Simulation summary

BaH2SiP4O14 (P-1), N substituting for O (site 5 of 7), 3.57% N by DFT-HSE06 → a-axis length 4.652 Å, b 6.609 Å, c lattice constant 9.170 Å, average distance from the dopant atom to the nearest neighboring atom 1.037 Å, ΔV_atom/V_atom 0.174 %
CdCuO4Zn2 (P3m1) by DFT-r2SCAN → electronic density of states near the Fermi level (within about 0.4 eV) 0.242 states/eV per atom, spin polarisation in the vicinity of the Fermi level -74.02 %, maximum spin magnetic moment on a single atom 0.633 μ_B